Calculated properties

With r2SCAN meta-GGA, we obtain for an In atom (with a share of the trapped electrons; neighbours O at 2.20, 2.25, 2.26, 2.27 and 2.38 Å; nearest metal Zn at 2.72 Å; 2.13 Å from the defect) at an O vacancy holding one H (charge -1; as H on metal; the missing O was bonded to 1 In and 3 Zn; nearest metals Zn at 1.5 Å, Zn at 2.0 Å, Zn at 2.1 Å, In at 2.1 Å and In at 3.5 Å) in non-crystalline In-Zn oxide of metal composition In:Zn = 1:3 (remark: not checked against measurements; a learned potential made the glass; it may ionize in a larger cell; metals trap two of the electrons, and in HSE06 such forms are almost never as stable as charge +1; without the cell's charged background, about 0.2 eV higher per unit of positive charge; with the core hole its sign may differ) an initial-state contribution to the In 1s binding energy shift from the average over In atoms in the defect-free film of 0.16 eV and an In 1s binding energy shift without final-state effects, relative to the same atom in the absence of the defect of 0.08 eV.
Calculations on an In atom (bonded to 5 O; 3.82 Å from the defect) at interstitial H (charge -1; as H on metal; nearest metals In at 1.8 Å, In at 2.0 Å, In at 2.8 Å, In at 3.2 Å and In at 3.3 Å) in In₂O₃ in the amorphous phase with r2SCAN meta-GGA (remark: not checked against measurements; a learned potential made the glass; usually not the lowest form at this charge; without the cell's charged background, about 0.2 eV higher per unit of positive charge; with the core hole its sign may differ) yield an initial-state contribution to the In 1s binding energy shift from the average over In atoms in the defect-free film of -0.28 eV and an In 1s binding energy shift without final-state effects, relative to the same atom in the absence of the defect of -0.18 eV.
With r2SCAN meta-GGA, we obtain for an In atom (bonded to 5 O and 1 H; to 6 O without the defect; 1.96 Å from the defect) at an O vacancy holding two H (charge 0; as two H on metals; the missing O was bonded to 3 In and 1 Ga; nearest metals Ga at 1.9 Å, In at 2.2 Å, In at 2.3 Å, In at 2.5 Å and In at 3.4 Å) in non-crystalline In-Ga oxide of metal composition In:Ga = 2:1 (remark: not checked against measurements; a learned potential made the glass; with the core hole its sign may differ) an initial-state contribution to the In 1s binding energy shift from the average over In atoms in the defect-free film of 0.24 eV and an In 1s binding energy shift without final-state effects, relative to the same atom in the absence of the defect of 0.50 eV.
Calculations on an In atom (bonded to 6 O; 3.63 Å from the defect) at an O vacancy holding two H (charge 0; as two H on metals; the missing O was bonded to 1 In, 1 Ga and 2 Zn; nearest metals Ga at 1.9 Å, Zn at 2.2 Å, In at 2.4 Å, Zn at 2.5 Å and Ga at 3.5 Å) in amorphous phase of InGaZnO₄ (3 K/ps quench) with r2SCAN meta-GGA (remark: not checked against measurements; a learned potential made the glass; with the core hole its sign may differ) yield an initial-state contribution to the In 1s binding energy shift from the average over In atoms in the defect-free film of -0.39 eV and an In 1s binding energy shift without final-state effects, relative to the same atom in the absence of the defect of 0.00 eV.
With r2SCAN meta-GGA, we obtain for an In atom (bonded to 5 O and 1 H; to 6 O without the defect; 2.24 Å from the defect) at interstitial H (charge -1; as H on metal; nearest metals Ga at 1.6 Å, In at 2.2 Å, Zn at 3.2 Å, Zn at 3.3 Å and Zn at 3.3 Å) in amorphous indium gallium zinc oxide with an atomic ratio of In:Ga:Zn = 3:1:2 (remark: not checked against measurements; a learned potential made the glass; usually not the lowest form at this charge; without the cell's charged background, about 0.2 eV higher per unit of positive charge; with the core hole its sign may differ) an initial-state contribution to the In 1s binding energy shift from the average over In atoms in the defect-free film of 0.07 eV and an In 1s binding energy shift without final-state effects, relative to the same atom in the absence of the defect of 0.34 eV.
Calculations on an In atom (bonded to 5 O; 3.06 Å from the defect) at an O vacancy (charge +2; the missing O was bonded to 2 In and 1 Zn; nearest metals In at 2.3 Å, In at 2.4 Å, Zn at 2.8 Å, In at 2.8 Å and In at 3.1 Å) in amorphous In-Ga-Zn oxide (In:Ga:Zn = 2:1:2) with r2SCAN meta-GGA (remark: not checked against measurements; a learned potential made the glass; without the cell's charged background, about 0.2 eV higher per unit of positive charge; with the core hole its sign may differ) yield an initial-state contribution to the In 1s binding energy shift from the average over In atoms in the defect-free film of 0.36 eV and an In 1s binding energy shift without final-state effects, relative to the same atom in the absence of the defect of -0.03 eV.
Calculations on an In atom (bonded to 5 O; to 6 O without the defect; 2.51 Å from the defect) at an O vacancy (charge +2; the missing O was bonded to 4 In; nearest metals In at 2.2 Å, In at 2.5 Å, In at 2.6 Å, In at 2.6 Å and In at 3.7 Å) in amorphous indium gallium zinc oxide with an atomic ratio of In:Ga:Zn = 10:1:1 with r2SCAN meta-GGA (remark: not checked against measurements; a learned potential made the glass; without the cell's charged background, about 0.2 eV higher per unit of positive charge; with the core hole its sign may differ) yield an initial-state contribution to the In 1s binding energy shift from the average over In atoms in the defect-free film of 0.26 eV and an In 1s binding energy shift without final-state effects, relative to the same atom in the absence of the defect of 0.27 eV.
With r2SCAN meta-GGA, we obtain for an In atom (neighbours O at 2.10, 2.11, 2.20 and 2.22 Å; H at 1.80 Å; nearest metal In at 3.28 Å; 1.8 Å from the defect) at an O vacancy holding one H (charge +1; as H on metal; the missing O was bonded to 3 In and 1 Zn; nearest metals In at 1.9 Å, In at 2.5 Å, Zn at 2.6 Å, In at 2.7 Å and In at 3.3 Å) in amorphous In-Ga-Zn oxide (In:Ga:Zn = 2:1:1) (remark: not checked against measurements; a learned potential made the glass; includes a lasting rearrangement of the glass; without the cell's charged background, about 0.2 eV higher per unit of positive charge; with the core hole its sign may differ) an initial-state contribution to the In 1s binding energy shift from the average over In atoms in the defect-free film of 0.07 eV and an In 1s binding energy shift without final-state effects, relative to the same atom in the absence of the defect of 0.18 eV.